Simulation summary

With PET-OMat-S (machine-learned potential), we obtain for orthorhombic TaRuNiCu (space group No. 47) an arithmetic mean of the Voigt and Reuss shear moduli of 100.4 GPa, a Young's modulus (Voigt–Reuss–Hill average) of 261.2 GPa, a polycrystalline Poisson's ratio ν (Hill average) of 0.300, a longitudinal wave velocity of the polycrystalline aggregate of 5.320 km/s, an isotropic aggregate V<sub>S</sub> of 2.841 km/s and a Debye temperature from elastic constants of 396.9 K.
Calculations on orthorhombic ordered Zr<sub>0.5</sub>Ti<sub>0.5</sub>C (space group No. 59) with PET-OMAD-S (machine-learned potential) yield an arithmetic mean of the Voigt and Reuss shear moduli of 157.2 GPa, a Young's modulus (Voigt–Reuss–Hill average) of 384.0 GPa, a polycrystalline Poisson's ratio ν (Hill average) of 0.221, a longitudinal wave velocity of the polycrystalline aggregate of 8.576 km/s, an isotropic aggregate V<sub>S</sub> of 5.132 km/s and a Debye temperature from elastic constants of 752.5 K.
Calculations on orthorhombic V<sub>3</sub>Co<sub>6</sub>Zn<sub>2</sub>Ga (space group No. 71) with PET-OMat-S (machine-learned potential) yield an arithmetic mean of the Voigt and Reuss shear moduli of 68.70 GPa, a Young's modulus (Voigt–Reuss–Hill average) of 184.3 GPa, a maximum phonon frequency at Γ (simulation cell) of 272.1 1/cm, a ΔE<sub>mix</sub> vs. Fm-3m VCo<sub>2</sub>Ga and Fm-3m VCo<sub>2</sub>Zn of 3.799 meV atom⁻¹, a polycrystalline Poisson's ratio ν (Hill average) of 0.341 and a longitudinal wave velocity of the polycrystalline aggregate of 5.858 km/s.
With r2SCAN, we obtain for CaBiN (space group Pmmn) an arithmetic mean of the Voigt and Reuss shear moduli of 19.25 GPa, a Young's modulus (Voigt–Reuss–Hill average) of 51.51 GPa, a polycrystalline Poisson's ratio ν (Hill average) of 0.338, a longitudinal wave velocity of the polycrystalline aggregate of 3.432 km/s, an isotropic aggregate V<sub>S</sub> of 1.698 km/s and a Debye temperature from elastic constants of 203.1 K.
Calculations on monoclinic La<sub>3</sub>FeRu<sub>2</sub>Co<sub>6</sub> (space group No. 12) with SevenNet-0 (machine-learned potential) yield an arithmetic mean of the Voigt and Reuss shear moduli of 26.00 GPa, a Young's modulus (Voigt–Reuss–Hill average) of 71.57 GPa, a maximum phonon frequency at Γ (simulation cell) of 256.9 1/cm, a ΔE<sub>mix</sub> vs. R-3m LaRuCo<sub>2</sub> and R-3m LaFeCo<sub>2</sub> of -15.75 meV atom⁻¹, a polycrystalline Poisson's ratio ν (Hill average) of 0.376 and a longitudinal wave velocity of the polycrystalline aggregate of 4.083 km/s.
Calculations on tetragonal RbLiO (space group No. 129) with PBEsol yield an arithmetic mean of the Voigt and Reuss shear moduli of 9.89 GPa, a Young's modulus (Voigt–Reuss–Hill average) of 22.30 GPa, an elastic stiffness c11 of 74.41 GPa, an elastic stiffness c12 of 3.91 GPa, an elastic stiffness c13 of 2.76 GPa and an elastic stiffness c33 of 1.25 GPa.
With SevenNet-l3i5 (machine-learned potential), we obtain for monoclinic In<sub>2</sub>GaAlSbAs<sub>2</sub>P (space group No. 8) an arithmetic mean of the Voigt and Reuss shear moduli of 24.90 GPa, a Young's modulus (Voigt–Reuss–Hill average) of 64.38 GPa, a maximum phonon frequency at Γ (simulation cell) of 332.7 1/cm, a ΔE<sub>mix</sub> vs. Cm In<sub>2</sub>GaAlAs<sub>3</sub>P and Cm In<sub>2</sub>GaAlSb<sub>3</sub>P of 16.74 meV atom⁻¹, a polycrystalline Poisson's ratio ν (Hill average) of 0.293 and a Vickers hardness H<sub>V</sub> from an empirical formula of 3.759 GPa.
With PET-OMAD-S (machine-learned potential), we obtain for trigonal NaLaSe<sub>2</sub> (space group No. 164) an arithmetic mean of the Voigt and Reuss shear moduli of 16.99 GPa, a Young's modulus (Voigt–Reuss–Hill average) of 43.32 GPa, an elastic stiffness c11 of 53.96 GPa, an elastic stiffness c12 of 25.61 GPa, an elastic stiffness c13 of 14.15 GPa and an elastic stiffness c33 of 73.03 GPa.